First-principles data

Si: silicon with 3 Au added and 1 Si removed, in charge state −1, structure 569afd
functional: PBEsol
energy change from the start: -0.12 eV